Compound & Symmetry & Case & Method & Remark & Substitution energy E_sub [eV] \\
\hline
YB6 & Pm-3m, #221 & fluorine replacing boron, on 1 of 24 sublattice sites & SG4 & doubtful: it includes the strain energy of another functional's geometry & 0.00 \\
Pb7S2Se3Te2 & P-1 & Br substituting for Se (site 1 of 2), 1 in 6 & PET-OMAD-S (machine-learned potential) & - & -0.33 \\